Within r2SCAN, orthorhombic SrMgIn (space group Pnma) is found to have a reflectance at 450 nm of 53 %, a reflectance at 550 nm of 58 %, a reflectance at 633 nm of 63 % and a reflectance at 650 nm of 63 %.

Within r2SCAN, Zr6NbZn5 (space group Immm) is found to have an interband ε2 averaged over 800–2500 nm of 32.

triclinic Na2YCuF8 (space group P-1) was studied in r2SCAN, where its occupation n_4d per Y atom equals 0.9, its band center ε_4d − E_VBM of occupied Y states equals -2.01 eV, its occupation n_3d per Cu atom equals 8.8, its band center ε_3d − E_VBM of occupied Cu states equals -2.21 eV, its occupation n_2p per F atom equals 5.6 and its band center ε_2p − E_VBM of occupied F states equals -1.61 eV.

monoclinic BiMgF5 (space group C2/c) was studied in r2SCAN, where its pressure coefficient of the band gap dE_g/dP equals 28.6 meV/GPa, its calculated band gap volume deformation potential equals -2.19 eV and its bulk modulus (K) equals 76.5 GPa.